DFT results

Calculations on the etch step (*O)2SiF2 + CH3F(g) → (*O)SiF3 + *OCH3 (CH3F breaking the Si-O back bond; once the site has reacted with 1 HF) on α-cristobalite SiO2(101) surface with a coverage of 4.9 F/nm² (1.63 nm² slab model) with r2SCAN+rVV10 (remark: charges from the smooth valence density) yield a Bader charge of the reacting Si atom at the transition state of 3.29 e, a Bader charge of the reacting O atom at the transition state of -1.50 e, a Bader charge of the reacting C atom at the transition state of 0.01 e and a Bader charge of the reacting F atom at the transition state of -0.77 e.
With r2SCAN+rVV10, we obtain for the etch step (*N)2(*NH)SiF + H2O(g) → (*N)(*NH)SiF(OH) + *NH (H2O breaking the Si-N back bond (to *N)) on β-Si3N4(0001) with surface group densities of 6.0 nm⁻² for OH and 6.0 nm⁻² for NH (1.50 nm² slab model) (remark: the saddle covers only a later part of the step; the saddle may be that of another motion; the surface is metastable, as it has a lower form; charges from the smooth valence density) a Bader charge of the reacting Si atom at the transition state of 3.16 e, a Bader charge of the reacting N atom at the transition state of -2.01 e, a Bader charge of the reacting O atom at the transition state of -1.41 e and a Bader charge of the reacting H atom at the transition state of 0.48 e.